the reaction Cu(acac)2* → Cu(CH3C(O)CHC(CH2)O)(acac)* + H* on Al-terminated θ-CuAl2(001) precovered with 2.7 C2H5 per nm², 1.83 nm² cell, acac: acetylacetonate by optB88-vdW//rev-vdW-DF2 (remark: the same calculation in rev-vdW-DF2 missed its lab check on clean surfaces' barriers; the surface itself rearranges; it may split as it lands) => energy barrier for the surface reaction from the adsorbed initial state 1.09 eV
4H-SiC (P63mc), S on C's site next to interstitial H, on the quasi-cubic site of C, net spin 0 μB at charge +3 and 1 μB at charge +2 by r²SCAN (remark: a lower electronic state was found; it has rearranged away from the named sites; one charge is never the lowest (negative U); the pair isn't bound at some charges; from an extrapolated curve; such values missed their lab check) => lattice relaxation energy in charge state +2, starting from the relaxed structure of charge state +3 1.21 eV